First-principles data

Task: estimate the the study of a defect in HSE06 (with r2SCAN's lattice and size correction) result for a selenium-on-arsenic antisite defect in CuAsSe (space group Pbcn, orthorhombic).
Answer: defect's donor level by HSE06, below the conduction-band bottom 0.63 eV, defect's acceptor level by HSE06, above the valence-band top 0.57 eV and defect's deepest level by HSE06, from the nearer band edge 0.08 eV

Task: estimate the DFT (r2SCAN) result for Ta₂₄W₇Bi intermetallic (space group Fmmm, orthorhombic).
Answer: formation energy -0.01 eV per atom